DFT results

Hf3Ru3SnAs2 [P-62m], (10-10) surface; r²SCAN; surface energy 1.86 J/m²
HgRb2GeTe4 [I-42m]; r2SCAN+rVV10; shear modulus 11 GPa; Young's modulus 28 GPa
Ti2O3 [C2/c]; r2SCAN+U (remark: the magnetic order is undecided); largest atomic moment 0.64 μB; magnetisation 0.00 T
Sn4Cd3CuAg8Se12S4 [Cm]; r2SCAN+rVV10; theoretical band gap 0.00 eV